Relaxed structures from a DFT study of the reaction O-SiMe2(OMe)* + O3 → O-SiMe(OMe)(OOOMe)* (oxidant's insertion; following O-H* + SiMe2(OMe)2 → O-SiMe2(OMe)* + MeOH; the grafted Si is bonded to one O of the surface) on α-cristobalite SiO2(101) with 4.9 single silanols per nm²

They can include metastable forms and reference structures, such as a clean host or a free molecule. Learned potentials proposed many of the starting structures, and made any amorphous part.

A molecule (C4H12O2Si), relaxed in r2SCAN+rVV10:
19
C4H12O2Si
Si 0.037 0.127 -0.46
C 1.185 -0.71 -1.649
H 0.631 -1.142 -2.485
H 1.916 -0.008 -2.056
H 1.729 -1.523 -1.164
C -0.954 1.502 -1.209
H -0.299 2.275 -1.617
H -1.593 1.977 -0.463
H -1.589 1.137 -2.018
C -1.944 -0.836 1.068
O -0.924 -1.079 0.114
H -2.306 -1.797 1.433
H -2.783 -0.295 0.62
H -1.57 -0.256 1.918
C 1.725 0.091 1.623
O 0.852 0.83 0.786
H 1.998 0.718 2.471
H 2.64 -0.19 1.09
H 1.248 -0.82 1.999

A slab (C3H24O65Si33), relaxed in r2SCAN+rVV10 with the first 40 atoms held:
125
Lattice="12.8567 0 0 -2.0524 12.6918 0 0 0 25" pbc="T T F"
H 7.08 2.814 6
H 3.353 5.987 6
H -0.375 9.16 6
H 8.755 12.333 6
H 1.73 0.184 6.474
H 10.859 3.357 6.474
H 7.132 6.53 6.474
H 3.405 9.703 6.474
O 5.86 1.102 7.332
O 2.133 4.275 7.332
O 11.262 7.448 7.332
O 7.535 10.621 7.332
Si 6.589 2.542 7.355
Si 2.862 5.715 7.355
Si -0.866 8.888 7.355
Si 8.264 12.061 7.355
Si 2.254 0.295 7.843
O 9.267 0.518 7.774
Si 11.383 3.467 7.843
O 5.539 3.691 7.774
Si 7.656 6.64 7.843
O 1.812 6.864 7.774
Si 3.929 9.813 7.843
O 10.941 10.037 7.774
O 0 2.816 7.898
O 9.129 5.989 7.898
O 5.402 9.162 7.898
O 1.675 12.335 7.898
Si 5.232 0.017 8.345
O 2.383 1.84 8.29
Si 1.505 3.19 8.345
O 11.512 5.013 8.29
Si 10.634 6.363 8.345
O 7.785 8.186 8.29
Si 6.907 9.536 8.345
O 4.058 11.358 8.29
O 7.806 2.577 8.414
O 4.078 5.75 8.414
O 0.351 8.923 8.414
O 9.481 12.096 8.414
Si 9.107 1.721 8.848
Si 10.775 11.238 8.85
O 10.408 2.678 8.863
Si 5.377 4.888 8.853
O 6.678 5.846 8.864
Si 1.652 8.068 8.862
O 2.956 9.019 8.862
O -0.774 12.188 8.866
O 5.28 0.642 9.829
O 1.532 3.828 9.825
O 10.663 7.007 9.822
O 6.912 10.163 9.83
O 8.929 1.155 10.349
O 5.181 4.283 10.339
O 10.518 10.675 10.341
O 1.473 7.548 10.386
O 0.077 2.157 11.236
O 9.164 5.362 11.214
O 1.751 11.658 11.208
Si 4.594 0.379 11.26
Si 0.867 3.572 11.267
Si 9.975 6.764 11.255
O 5.462 8.537 11.306
Si 6.255 9.95 11.286
O 3.565 1.59 11.561
O -0.145 4.785 11.605
O 8.969 7.979 11.589
O 5.264 11.181 11.608
Si 9.398 1.392 11.879
Si 5.642 4.499 11.878
Si 1.912 7.742 11.938
Si 11.034 10.862 11.862
O -0.351 10.228 11.996
O 7.125 3.914 12.136
O 10.859 0.767 12.151
O 9.528 2.961 12.24
O 5.735 6.07 12.218
O 3.382 7.138 12.206
O -1.685 12.423 12.264
O 5.725 0.396 12.418
Si 12.412 1.121 12.376
O 2.025 3.57 12.397
Si 8.666 4.32 12.357
O 11.127 6.753 12.391
Si 4.946 7.464 12.413
O 1.997 9.295 12.395
O 7.434 9.973 12.393
Si 1.155 10.678 12.361
Si 3.343 2.686 12.732
Si -0.399 5.904 12.748
Si 8.738 9.091 12.746
O 8.324 0.651 12.826
O 4.606 3.695 12.831
O 10.017 10.075 12.847
Si 5.042 12.292 12.766
O 0.853 6.921 12.852
O -0.207 1.81 13.838
O 8.89 5.016 13.818
O 1.211 11.502 13.756
O 5.211 8.041 13.907
H 3.172 0.938 14.098
O 3.031 1.898 14.125
H 6.136 8.198 14.147
H 0.7 1.77 14.171
H 9.796 4.977 14.155
O -0.742 5.171 14.163
O 8.382 8.349 14.154
O 4.912 11.558 14.184
H -0.406 4.275 14.285
H 8.695 7.443 14.266
H 1.802 11.201 14.493
H 3.409 8.78 15.185
H 1.685 9.048 15.536
H 5.21 1.024 15.593
O 2.84 10.736 15.669
Si 4.299 11.534 15.702
C 2.703 9.314 15.821
C 5.974 0.571 16.23
H 6.868 1.195 16.159
H 5.672 9.613 16.381
C 5.486 10.614 16.776
H 6.444 11.136 16.816
H 2.863 9.036 16.864
H 5.614 0.61 17.26
H 5.114 10.513 17.797

A slab (C3H24O65Si33), relaxed in r2SCAN+rVV10 with the first 40 atoms held:
125
Lattice="12.8567 0 0 -2.0524 12.6918 0 0 0 25" pbc="T T F"
H 7.08 2.814 6
H 3.353 5.987 6
H -0.375 9.16 6
H 8.755 12.333 6
H 1.73 0.184 6.474
H 10.859 3.357 6.474
H 7.132 6.53 6.474
H 3.405 9.703 6.474
O 5.86 1.102 7.332
O 2.133 4.275 7.332
O 11.262 7.448 7.332
O 7.535 10.621 7.332
Si 6.589 2.542 7.355
Si 2.862 5.715 7.355
Si -0.866 8.888 7.355
Si 8.264 12.061 7.355
Si 2.254 0.295 7.843
O 9.267 0.518 7.774
Si 11.383 3.467 7.843
O 5.539 3.691 7.774
Si 7.656 6.64 7.843
O 1.812 6.864 7.774
Si 3.929 9.813 7.843
O 10.941 10.037 7.774
O 0 2.816 7.898
O 9.129 5.989 7.898
O 5.402 9.162 7.898
O 1.675 12.335 7.898
Si 5.232 0.017 8.345
O 2.383 1.84 8.29
Si 1.505 3.19 8.345
O 11.512 5.013 8.29
Si 10.634 6.363 8.345
O 7.785 8.186 8.29
Si 6.907 9.536 8.345
O 4.058 11.358 8.29
O 7.806 2.577 8.414
O 4.078 5.75 8.414
O 0.351 8.923 8.414
O 9.481 12.096 8.414
Si 10.774 11.237 8.846
Si 9.109 1.721 8.85
O 10.409 2.679 8.862
Si 5.378 4.891 8.852
O 6.68 5.848 8.864
Si 1.649 8.064 8.854
O 2.952 9.019 8.865
O -0.773 12.185 8.868
O 5.253 0.643 9.831
O 1.55 3.825 9.827
O 10.683 7.013 9.818
O 6.901 10.162 9.837
O 5.196 4.304 10.346
O 10.506 10.663 10.33
O 8.954 1.152 10.353
O 1.448 7.491 10.352
O 0.175 2.095 11.231
O 9.233 5.32 11.19
Si 4.631 0.39 11.295
Si 0.91 3.538 11.273
Si 10.017 6.735 11.253
O 5.505 8.523 11.333
Si 6.297 9.935 11.317
O 1.825 11.647 11.294
O 3.594 1.578 11.648
O -0.143 4.711 11.625
O 8.992 7.925 11.607
O 5.312 11.149 11.712
Si 11.075 10.809 11.834
Si 9.463 1.37 11.877
Si 5.699 4.51 11.872
Si 1.945 7.654 11.885
O -0.308 10.157 11.888
O 10.932 0.748 12.12
O 7.177 3.899 12.094
O 3.419 7.037 12.077
O 5.809 6.073 12.248
O 9.585 2.938 12.251
Si 8.717 4.294 12.339
O 2.047 9.209 12.321
Si 1.188 10.574 12.322
O -1.624 12.358 12.268
O 5.81 0.453 12.396
Si 12.489 1.068 12.368
O 2.065 3.572 12.407
O 11.177 6.726 12.381
Si 4.949 7.434 12.402
O 7.502 9.939 12.397
Si -0.368 5.855 12.749
O 8.416 0.619 12.841
Si 3.393 2.723 12.778
O 4.671 3.712 12.834
O 0.908 6.845 12.834
Si 8.794 9.044 12.763
O 10.09 10.015 12.841
Si 5.09 12.316 12.817
O -0.123 1.747 13.834
O 8.918 5.01 13.795
O 1.175 11.241 13.786
O 5.038 8.014 13.912
H 0.798 1.752 14.131
H 9.818 4.97 14.148
O 3.063 2.057 14.224
O -0.719 5.153 14.179
H 8.674 7.373 14.236
H 5.901 8.292 14.239
O 8.489 8.318 14.185
H -0.373 4.265 14.321
O 4.862 11.7 14.292
H 3.646 1.354 14.563
H 4.069 12.035 14.743
H 3.308 9.596 15.257
Si 1.488 11.247 15.379
O 2.466 12.609 15.511
H 1.79 8.851 15.754
C 2.42 9.736 15.878
H -0.58 12.437 15.993
H -0.764 10.693 16.165
C -0.075 11.526 16.323
H 5.602 1.252 16.62
C 4.894 0.443 16.789
H 2.734 9.767 16.924
H 4.021 0.835 17.315
H 0.103 11.603 17.398
H 3.322 12.367 17.401

A slab (C3H24O65Si33), relaxed in r2SCAN+rVV10 with the first 40 atoms held:
125
Lattice="12.8567 0 0 -2.0524 12.6918 0 0 0 25" pbc="T T F"
H 7.08 2.814 6
H 3.353 5.987 6
H -0.375 9.16 6
H 8.755 12.333 6
H 1.73 0.184 6.474
H 10.859 3.357 6.474
H 7.132 6.53 6.474
H 3.405 9.703 6.474
O 5.86 1.102 7.332
O 2.133 4.275 7.332
O 11.262 7.448 7.332
O 7.535 10.621 7.332
Si 6.589 2.542 7.355
Si 2.862 5.715 7.355
Si -0.866 8.888 7.355
Si 8.264 12.061 7.355
Si 2.254 0.295 7.843
O 9.267 0.518 7.774
Si 11.383 3.467 7.843
O 5.539 3.691 7.774
Si 7.656 6.64 7.843
O 1.812 6.864 7.774
Si 3.929 9.813 7.843
O 10.941 10.037 7.774
O 0 2.816 7.898
O 9.129 5.989 7.898
O 5.402 9.162 7.898
O 1.675 12.335 7.898
Si 5.232 0.017 8.345
O 2.383 1.84 8.29
Si 1.505 3.19 8.345
O 11.512 5.013 8.29
Si 10.634 6.363 8.345
O 7.785 8.186 8.29
Si 6.907 9.536 8.345
O 4.058 11.358 8.29
O 7.806 2.577 8.414
O 4.078 5.75 8.414
O 0.351 8.923 8.414
O 9.481 12.096 8.414
Si 10.776 11.238 8.849
Si 9.109 1.72 8.853
O 10.408 2.679 8.863
Si 5.378 4.892 8.856
O 6.681 5.847 8.864
Si 1.65 8.064 8.852
O 2.953 9.02 8.864
O -0.774 12.188 8.866
O 5.231 0.635 9.843
O 1.52 3.85 9.81
O 10.667 7.008 9.821
O 6.947 10.173 9.822
O 1.453 7.486 10.349
O 10.534 10.666 10.34
O 8.947 1.152 10.358
O 5.19 4.335 10.364
O 0.135 2.134 11.235
O 9.211 5.332 11.218
O 5.475 8.507 11.22
Si 4.601 0.397 11.314
Si 0.871 3.579 11.254
Si 9.992 6.75 11.256
Si 6.268 9.921 11.256
O 1.742 11.681 11.29
O -0.183 4.755 11.601
O 8.967 7.949 11.591
O 5.257 11.134 11.578
O 3.603 1.61 11.693
Si 9.421 1.365 11.894
Si 5.667 4.541 11.901
Si 1.924 7.682 11.886
Si 11.045 10.84 11.864
O -0.347 10.186 12.019
O 7.142 3.935 12.139
O 3.404 7.086 12.121
O 10.899 0.774 12.16
O 9.52 2.931 12.278
O 2.05 3.647 12.35
O 5.784 6.107 12.289
O 2.028 9.241 12.288
O -1.663 12.396 12.274
O 5.781 0.386 12.423
Si 12.459 1.111 12.383
Si 8.689 4.309 12.369
O 11.147 6.763 12.39
Si 4.944 7.482 12.365
O 7.42 9.927 12.392
Si 1.173 10.609 12.363
Si -0.396 5.887 12.741
Si 8.738 9.061 12.747
O 8.366 0.576 12.828
Si 3.341 2.776 12.794
O 0.883 6.874 12.828
O 10.01 10.058 12.837
Si 5.07 12.235 12.756
O 4.631 3.755 12.862
O -0.131 1.8 13.837
O 8.917 5.021 13.822
O 5.138 8.209 13.817
O 1.314 11.255 13.819
H 0.803 1.866 14.101
H 4.907 10.511 14.148
O 2.883 2.186 14.224
H 9.823 4.977 14.16
O -0.748 5.175 14.165
H 6.038 8.189 14.171
O 8.404 8.321 14.159
O 4.921 11.475 14.183
H -0.373 4.302 14.327
H 8.698 7.407 14.252
H 3.367 1.498 14.74
Si 1.223 11.475 15.433
H -1.079 12.339 15.37
H -1.063 10.598 15.628
O 3.918 0.284 15.724
C -0.563 11.531 15.896
H 3.234 10.15 15.97
H 3.899 12.604 16.013
H 5.426 1.603 16.138
H 1.765 9.186 16.109
C 2.197 10.169 16.308
C 5.162 0.571 16.371
H -0.698 11.691 16.968
H 2.194 10.321 17.39
H 5.051 0.472 17.453

A slab (C3H24O65Si33), relaxed in r2SCAN+rVV10 with the first 40 atoms held:
125
Lattice="12.8567 0 0 -2.0524 12.6918 0 0 0 25" pbc="T T F"
H 7.08 2.814 6
H 3.353 5.987 6
H -0.375 9.16 6
H 8.755 12.333 6
H 1.73 0.184 6.474
H 10.859 3.357 6.474
H 7.132 6.53 6.474
H 3.405 9.703 6.474
O 5.86 1.102 7.332
O 2.133 4.275 7.332
O 11.262 7.448 7.332
O 7.535 10.621 7.332
Si 6.589 2.542 7.355
Si 2.862 5.715 7.355
Si -0.866 8.888 7.355
Si 8.264 12.061 7.355
Si 2.254 0.294 7.843
O 9.266 0.518 7.774
Si 11.383 3.467 7.843
O 5.539 3.691 7.774
Si 7.656 6.64 7.843
O 1.812 6.864 7.774
Si 3.929 9.813 7.843
O 10.942 10.037 7.774
O 0 2.816 7.898
O 9.129 5.989 7.898
O 5.402 9.162 7.898
O 1.675 12.335 7.898
Si 5.232 0.017 8.345
O 2.383 1.84 8.29
Si 1.505 3.19 8.345
O 11.512 5.013 8.29
Si 10.634 6.363 8.345
O 7.785 8.186 8.29
Si 6.907 9.536 8.345
O 4.058 11.358 8.29
O 7.806 2.577 8.414
O 4.078 5.75 8.414
O 0.351 8.923 8.414
O 9.48 12.096 8.414
Si 9.107 1.721 8.849
Si 10.774 11.238 8.85
O 10.408 2.677 8.863
Si 5.377 4.889 8.854
O 6.678 5.847 8.865
Si 1.652 8.069 8.861
O 2.956 9.019 8.863
O -0.774 12.188 8.866
O 5.282 0.642 9.829
O 1.531 3.828 9.826
O 10.66 7.008 9.822
O 6.912 10.164 9.83
O 8.931 1.15 10.348
O 5.183 4.287 10.341
O 10.52 10.672 10.339
O 1.471 7.549 10.385
O 0.075 2.162 11.239
O 9.165 5.366 11.22
O 1.751 11.661 11.209
Si 4.596 0.381 11.261
Si 0.867 3.575 11.269
Si 9.975 6.767 11.257
O 5.467 8.537 11.306
Si 6.257 9.952 11.285
O 3.568 1.593 11.56
O -0.14 4.79 11.608
O 8.971 7.982 11.595
O 5.263 11.181 11.607
Si 9.401 1.389 11.877
Si 5.645 4.501 11.88
Si 1.915 7.744 11.935
Si 11.038 10.863 11.859
O -0.348 10.227 11.995
O 7.127 3.915 12.139
O 10.862 0.764 12.151
O 9.531 2.96 12.232
O 5.738 6.072 12.222
O 3.384 7.137 12.198
O -1.679 12.424 12.254
O 5.727 0.397 12.418
Si 12.415 1.12 12.376
O 2.028 3.572 12.397
Si 8.669 4.318 12.36
O 11.13 6.759 12.39
Si 4.947 7.465 12.412
O 2.003 9.297 12.391
O 7.436 9.978 12.392
Si 1.158 10.678 12.361
Si 3.345 2.688 12.732
Si -0.397 5.911 12.749
Si 8.74 9.098 12.748
O 8.326 0.649 12.824
O 4.607 3.698 12.831
O 10.02 10.081 12.846
Si 5.045 12.292 12.765
O 0.857 6.926 12.853
O -0.202 1.799 13.841
O 8.898 5.003 13.824
O 1.214 11.5 13.758
O 5.202 8.046 13.906
H 3.178 0.941 14.101
O 3.034 1.9 14.125
H 0.706 1.759 14.171
H 9.807 4.969 14.154
O -0.746 5.184 14.166
H 6.123 8.209 14.152
O 8.383 8.363 14.159
O 4.916 11.557 14.184
H -0.384 4.303 14.31
H 8.71 7.466 14.287
H 1.807 11.201 14.494
H 3.353 8.783 15.145
H 5.253 1.047 15.552
H 1.663 9.07 15.631
O 2.844 10.744 15.674
Si 4.303 11.541 15.701
C 2.704 9.324 15.835
C 5.98 0.58 16.221
H 6.884 1.193 16.195
H 5.652 9.611 16.405
C 5.492 10.625 16.778
H 6.461 11.128 16.786
H 2.942 9.041 16.862
H 5.573 0.618 17.233
H 5.14 10.555 17.809

A slab (C3H24O65Si33), relaxed in r2SCAN+rVV10 with the first 40 atoms held:
125
Lattice="12.8567 0 0 -2.0524 12.6918 0 0 0 27.5" pbc="T T F"
H 7.08 2.814 6
H 3.353 5.987 6
H -0.375 9.16 6
H 8.755 12.333 6
H 1.73 0.184 6.474
H 10.859 3.357 6.474
H 7.132 6.53 6.474
H 3.405 9.703 6.474
O 5.86 1.102 7.332
O 2.133 4.275 7.332
O 11.262 7.448 7.332
O 7.535 10.621 7.332
Si 6.589 2.542 7.355
Si 2.862 5.715 7.355
Si -0.866 8.888 7.355
Si 8.264 12.061 7.355
Si 2.254 0.294 7.843
O 9.266 0.518 7.774
Si 11.383 3.467 7.843
O 5.539 3.691 7.774
Si 7.656 6.64 7.843
O 1.812 6.864 7.774
Si 3.929 9.813 7.843
O 10.942 10.037 7.774
O 0 2.816 7.898
O 9.129 5.989 7.898
O 5.402 9.162 7.898
O 1.675 12.335 7.898
Si 5.232 0.017 8.345
O 2.383 1.84 8.29
Si 1.505 3.19 8.345
O 11.512 5.013 8.29
Si 10.634 6.363 8.345
O 7.785 8.186 8.29
Si 6.907 9.536 8.345
O 4.058 11.358 8.29
O 7.806 2.577 8.414
O 4.078 5.75 8.414
O 0.351 8.923 8.414
O 9.48 12.096 8.414
Si 9.107 1.721 8.849
Si 10.774 11.238 8.85
O 10.408 2.677 8.863
Si 5.377 4.889 8.854
O 6.678 5.847 8.865
Si 1.652 8.069 8.861
O 2.956 9.019 8.863
O -0.774 12.188 8.866
O 5.281 0.643 9.829
O 1.531 3.828 9.826
O 10.661 7.008 9.822
O 6.912 10.164 9.83
O 8.931 1.151 10.348
O 5.182 4.286 10.341
O 10.519 10.672 10.339
O 1.471 7.548 10.385
O 0.075 2.161 11.238
O 9.165 5.364 11.218
O 1.751 11.659 11.208
Si 4.595 0.38 11.26
Si 0.867 3.574 11.268
Si 9.975 6.766 11.256
O 5.466 8.536 11.306
Si 6.257 9.951 11.286
O 3.567 1.591 11.56
O -0.142 4.788 11.607
O 8.969 7.981 11.592
O 5.263 11.18 11.607
Si 9.4 1.39 11.879
Si 5.644 4.5 11.879
Si 1.914 7.743 11.936
Si 11.037 10.862 11.86
O -0.349 10.226 11.995
O 7.126 3.914 12.137
O 10.861 0.765 12.152
O 9.53 2.96 12.235
O 5.737 6.07 12.222
O 3.383 7.136 12.199
O -1.68 12.423 12.256
O 5.726 0.397 12.418
Si 12.415 1.12 12.377
O 2.027 3.572 12.397
Si 8.668 4.319 12.359
O 11.129 6.758 12.39
Si 4.946 7.464 12.412
O 2.001 9.296 12.392
O 7.435 9.976 12.393
Si 1.157 10.677 12.361
Si 3.344 2.687 12.732
Si -0.398 5.909 12.749
Si 8.739 9.095 12.748
O 8.325 0.649 12.825
O 4.607 3.696 12.831
O 10.019 10.079 12.846
Si 5.044 12.291 12.766
O 0.856 6.924 12.852
O -0.202 1.801 13.84
O 8.895 5.008 13.822
O 1.212 11.501 13.757
O 5.202 8.045 13.907
H 3.176 0.94 14.1
O 3.031 1.899 14.124
H 0.707 1.763 14.17
H 9.802 4.972 14.154
O -0.746 5.18 14.165
H 6.124 8.207 14.152
O 8.384 8.358 14.158
O 4.914 11.556 14.184
H -0.39 4.296 14.304
H 8.704 7.456 14.278
H 1.804 11.2 14.493
H 3.358 8.781 15.153
H 5.249 1.044 15.551
H 1.664 9.067 15.622
O 2.842 10.742 15.673
Si 4.302 11.54 15.701
C 2.702 9.322 15.835
C 5.976 0.579 16.221
H 6.88 1.192 16.195
H 5.652 9.611 16.406
C 5.49 10.625 16.779
H 6.459 11.13 16.787
H 2.931 9.041 16.865
H 5.568 0.617 17.232
H 5.137 10.556 17.81

A slab (C3H24O68Si33), relaxed in r2SCAN+rVV10 with the first 40 atoms held:
128
Lattice="12.8567 0 0 -2.0524 12.6918 0 0 0 27.5" pbc="T T F"
H 7.08 2.814 6
H 3.353 5.987 6
H -0.375 9.16 6
H 8.755 12.333 6
H 1.73 0.184 6.474
H 10.859 3.357 6.474
H 7.132 6.53 6.474
H 3.405 9.703 6.474
O 5.86 1.102 7.332
O 2.133 4.275 7.332
O 11.262 7.448 7.332
O 7.535 10.621 7.332
Si 6.589 2.542 7.355
Si 2.862 5.715 7.355
Si -0.866 8.888 7.355
Si 8.264 12.061 7.355
Si 2.254 0.294 7.843
O 9.266 0.518 7.774
Si 11.383 3.467 7.843
O 5.539 3.691 7.774
Si 7.656 6.64 7.843
O 1.812 6.864 7.774
Si 3.929 9.813 7.843
O 10.942 10.037 7.774
O 0 2.816 7.898
O 9.129 5.989 7.898
O 5.402 9.162 7.898
O 1.675 12.335 7.898
Si 5.232 0.017 8.345
O 2.383 1.84 8.29
Si 1.505 3.19 8.345
O 11.512 5.013 8.29
Si 10.634 6.363 8.345
O 7.785 8.186 8.29
Si 6.907 9.536 8.345
O 4.058 11.358 8.29
O 7.806 2.577 8.414
O 4.078 5.75 8.414
O 0.351 8.923 8.414
O 9.48 12.096 8.414
Si 9.105 1.722 8.842
Si 10.777 11.24 8.85
O 10.41 2.674 8.864
Si 5.379 4.891 8.853
O 6.679 5.849 8.863
Si 1.649 8.065 8.856
O 2.953 9.019 8.865
O -0.772 12.188 8.867
O 5.267 0.633 9.834
O 1.55 3.811 9.834
O 10.669 7.01 9.821
O 6.91 10.162 9.834
O 8.896 1.144 10.329
O 5.208 4.297 10.345
O 1.444 7.506 10.36
O 10.544 10.688 10.351
O 9.227 5.324 11.216
Si 4.635 0.381 11.293
O 0.15 2.108 11.254
Si 0.916 3.536 11.288
Si 10.012 6.738 11.263
O 5.499 8.509 11.309
Si 6.279 9.926 11.301
O 1.798 11.653 11.281
O 3.603 1.576 11.628
O -0.127 4.722 11.626
O 8.993 7.934 11.625
O 5.275 11.134 11.665
Si 9.433 1.353 11.837
Si 5.7 4.505 11.876
Si 1.939 7.663 11.896
Si 11.065 10.839 11.872
O 10.897 0.699 12.001
O -0.318 10.199 12.008
O 7.177 3.894 12.116
O 3.414 7.047 12.08
O 9.585 2.915 12.223
O 5.808 6.071 12.242
O 2.031 9.216 12.344
O -1.656 12.385 12.343
O 5.794 0.409 12.416
Si 12.418 1.081 12.362
O 2.073 3.558 12.417
Si 8.724 4.275 12.351
O 11.179 6.731 12.384
Si 4.949 7.432 12.395
O 7.471 9.943 12.396
Si 1.208 10.601 12.355
O 8.395 0.611 12.813
Si 3.403 2.704 12.778
O 4.663 3.717 12.831
Si -0.367 5.859 12.754
O 0.905 6.852 12.844
Si 8.768 9.059 12.768
Si 5.089 12.28 12.797
O 10.054 10.042 12.851
O 12.523 1.798 13.822
O 8.949 4.948 13.822
O 1.338 11.37 13.792
O 5.057 8.022 13.898
H 9.862 4.932 14.144
O 3.161 1.991 14.217
O -0.732 5.145 14.174
H 5.932 8.245 14.235
O 8.442 8.354 14.197
O 4.94 11.631 14.248
H 3.439 1.071 14.296
H -0.366 4.266 14.322
H 8.714 7.437 14.311
H 0.327 1.452 14.434
H 1.226 10.856 14.597
H 7.75 1.875 15.16
O -1.414 11.642 15.311
H 9.506 1.835 15.364
O -0.852 10.53 15.495
O -0.711 12.682 15.502
C 8.558 1.562 15.831
Si 5.225 11.857 15.855
O 8.556 0.164 16.072
H 5.486 0.854 16.076
H 6.646 9.888 16.145
H 4.94 9.47 16.354
H 2.826 11.934 16.449
C 5.698 10.225 16.573
C 3.681 12.603 16.572
H 8.457 2.104 16.774
H 5.845 0.117 17.639
H 5.825 10.284 17.655

A slab (C3H24O68Si33), relaxed in r2SCAN+rVV10 with the first 40 atoms held:
128
Lattice="12.8567 0 0 -2.0524 12.6918 0 0 0 27.5" pbc="T T F"
H 7.08 2.814 6
H 3.353 5.987 6
H -0.375 9.16 6
H 8.755 12.333 6
H 1.73 0.184 6.474
H 10.859 3.357 6.474
H 7.132 6.53 6.474
H 3.405 9.703 6.474
O 5.86 1.102 7.332
O 2.133 4.275 7.332
O 11.262 7.448 7.332
O 7.535 10.621 7.332
Si 6.589 2.542 7.355
Si 2.862 5.715 7.355
Si -0.866 8.888 7.355
Si 8.264 12.061 7.355
Si 2.254 0.294 7.843
O 9.266 0.518 7.774
Si 11.383 3.467 7.843
O 5.539 3.691 7.774
Si 7.656 6.64 7.843
O 1.812 6.864 7.774
Si 3.929 9.813 7.843
O 10.942 10.037 7.774
O 0 2.816 7.898
O 9.129 5.989 7.898
O 5.402 9.162 7.898
O 1.675 12.335 7.898
Si 5.232 0.017 8.345
O 2.383 1.84 8.29
Si 1.505 3.19 8.345
O 11.512 5.013 8.29
Si 10.634 6.363 8.345
O 7.785 8.186 8.29
Si 6.907 9.536 8.345
O 4.058 11.358 8.29
O 7.806 2.577 8.414
O 4.078 5.75 8.414
O 0.351 8.923 8.414
O 9.48 12.096 8.414
Si 9.105 1.721 8.849
Si 10.778 11.24 8.848
O 10.41 2.672 8.864
Si 5.378 4.892 8.855
O 6.68 5.848 8.862
Si 1.646 8.064 8.853
O 2.953 9.016 8.867
O -0.772 12.19 8.866
O 5.266 0.644 9.829
O 1.55 3.816 9.831
O 10.685 7.013 9.816
O 6.92 10.135 9.847
O 8.905 1.159 10.349
O 1.403 7.505 10.349
O 10.554 10.684 10.347
O 5.2 4.32 10.355
O 0.149 2.112 11.247
O 9.234 5.326 11.197
Si 4.639 0.381 11.286
Si 0.912 3.541 11.282
Si 10.02 6.742 11.252
Si 6.31 9.912 11.326
O 1.82 11.643 11.27
O 5.494 8.519 11.367
O 3.599 1.565 11.634
O -0.133 4.722 11.624
O 9.003 7.943 11.594
O 5.329 11.148 11.671
Si 9.434 1.371 11.864
Si 5.688 4.523 11.889
Si 1.932 7.641 11.872
Si 11.085 10.842 11.864
O 10.9 0.724 12.043
O 3.4 6.997 11.986
O -0.295 10.207 12
O 7.171 3.917 12.107
O 9.571 2.934 12.251
Si 8.714 4.301 12.345
O 5.784 6.079 12.296
O 2.051 9.194 12.328
Si 1.236 10.585 12.342
O -1.64 12.392 12.321
O 5.812 0.421 12.394
Si 12.435 1.086 12.366
O 2.071 3.562 12.409
O 11.18 6.733 12.378
Si 4.899 7.43 12.418
O 7.495 9.906 12.429
Si 3.396 2.704 12.773
O 4.661 3.706 12.834
Si -0.371 5.858 12.753
O 0.907 6.846 12.843
Si 8.815 9.038 12.776
O 10.075 10.055 12.846
Si 5.097 12.293 12.79
O 8.404 0.619 12.853
O -0.282 1.786 13.832
O 8.924 5.014 13.801
O 1.388 11.338 13.786
O 4.853 7.986 13.924
H 9.832 5.005 14.137
O 3.124 1.995 14.211
O -0.735 5.142 14.172
H 8.631 7.314 14.168
O 8.658 8.279 14.199
O 4.863 11.637 14.229
H 3.438 1.089 14.306
H -0.399 4.248 14.3
H 5.478 8.624 14.319
H 0.466 1.503 14.374
H 1.49 10.798 14.575
O -1.275 11.576 15.283
O 6.133 9.78 15.512
O -0.714 10.476 15.526
O -0.606 12.63 15.518
H 3.092 9.666 15.729
Si 5.104 11.059 15.723
H 7.478 8.476 16.319
H 6.831 12.687 16.344
C 3.482 10.449 16.387
H 2.753 11.26 16.46
C 6.557 8.974 16.613
C 5.887 12.358 16.784
H 7.286 0.538 16.86
H 5.796 8.225 16.851
H 3.586 10.015 17.384
H 6.749 9.585 17.5
H 6.086 12.008 17.799
